When MgCoPt2B (P4/mmm) is calculated with LDA, the volume is 12.8 Å³/atom.
When CoPd4In5 intermetallic (P4/mmm, #123) is calculated with MACE-MPA-0 (machine-learned potential), the volume is 17.3 Å³/atom.